Calculated properties

## amorphous InGaZnO4 (cooled at 270 K/ps), O atom (bonded to 2 In and 2 Zn at 2.00 to 2.18 Å), defect-free, quenched sample 5
r2SCAN with semicore states results
remark: such values missed their lab check; a learned potential made the glass
quadrupole coupling C_Q of ¹⁷O: 1.72 MHz

## amorphous In-Ga-Zn oxide (In:Ga:Zn = 2:1:1), O atom (bonded to 3 In; 3.04 Å from the defect) at interstitial H (charge -1; as H on metal; nearest metals Ga at 1.8 Å, In at 2.0 Å, Zn at 2.5 Å, In at 3.1 Å and Ga at 3.2 Å)
r2SCAN meta-GGA results
remark: such values missed their lab check; a learned potential made the glass; usually not the lowest form at this charge
quadrupole coupling C_Q of ¹⁷O: 5.31 MHz
field-gradient asymmetry η: 0.41

## amorphous GaZnO_x (Ga/Zn = 1/2), O atom (bonded to 2 Ga and 1 Zn; to 3 Ga without the defect; 3.82 Å from the defect) at interstitial H (charge -1; as a hydroxyl; nearest metals Ga at 2.3 Å, Zn at 2.4 Å, Ga at 2.7 Å, Ga at 2.8 Å and Zn at 2.9 Å)
LAK on r2SCAN geometries results
remark: such values missed their lab check; a learned potential made the glass; metals trap two of the electrons, and in HSE06 such forms are almost never as stable as charge +1
quadrupole coupling C_Q of ¹⁷O: 5.91 MHz

## amorphous GaZnO_x (Ga/Zn = 1/5), O atom (bonded to 4 Zn; 2.64 Å from the defect) at an O vacancy (charge +2; the missing O was bonded to 4 Zn; nearest metals Zn at 2.1 Å, Zn at 2.3 Å, Zn at 2.3 Å, Zn at 2.4 Å and Zn at 2.9 Å)
r2SCAN meta-GGA results
remark: such values missed their lab check; a learned potential made the glass
quadrupole coupling C_Q of ¹⁷O: 3.11 MHz
field-gradient asymmetry η: 0.74

## amorphous mixed oxide of indium, gallium and zinc in the atomic proportions 1:3:2, O atom (bonded to 1 In, 1 Ga and 1 Zn; 2.51 Å from the defect) at an O vacancy holding one H (charge +1; as H on metal; the missing O was bonded to 3 Ga; nearest metals Ga at 1.7 Å, Ga at 1.9 Å, Ga at 2.0 Å, Zn at 3.5 Å and Zn at 3.5 Å)
r2SCAN meta-GGA results
remark: such values missed their lab check; a learned potential made the glass
quadrupole coupling C_Q of ¹⁷O: 5.68 MHz
field-gradient asymmetry η: 0.68

## amorphous InGaO_x (In/Ga = 3/1), O atom (bonded to 4 In; 3.52 Å from the defect) at an O vacancy (charge +2; the missing O was bonded to 1 In and 2 Ga; nearest metals Ga at 2.1 Å, In at 2.3 Å, Ga at 2.8 Å, In at 3.4 Å and Ga at 3.4 Å)
LAK on r2SCAN geometries results
remark: such values missed their lab check; a learned potential made the glass; includes a lasting rearrangement of the glass
quadrupole coupling C_Q of ¹⁷O: 3.58 MHz

## amorphous mixed oxide of indium, gallium and zinc in the atomic proportions 2:1:2, O atom (neighbours Ga at 1.81 Å (which has 4 O), In at 2.01 Å (4 O), Zn at 2.02 Å (4 O); 1.88 Å from the defect) at an O vacancy (charge +2; the missing O was bonded to 2 In, 1 Ga and 1 Zn; nearest metals Ga at 2.1 Å, Zn at 2.4 Å, In at 2.4 Å, In at 2.6 Å and Ga at 3.2 Å)
HSE06 on r2SCAN geometries results
remark: such values missed their lab check; a learned potential made the glass
quadrupole coupling C_Q of ¹⁷O: 5.45 MHz
field-gradient asymmetry η: 0.34

## amorphous InZnO_x (In/Zn = 1/1), O atom (neighbours Zn at 2.02 Å (which has 3 O), Zn at 2.03 Å (5 O), In at 2.06 Å (5 O), In at 2.15 Å (5 O); 2.67 Å from the defect) at an O vacancy (charge 0; the missing O was bonded to 3 In and 1 Zn; nearest metals Zn at 1.8 Å, In at 2.0 Å, In at 2.5 Å, In at 2.7 Å and Zn at 2.8 Å)
r2SCAN meta-GGA results
remark: such values missed their lab check; a learned potential made the glass
quadrupole coupling C_Q of ¹⁷O: -2.59 MHz
field-gradient asymmetry η: 0.83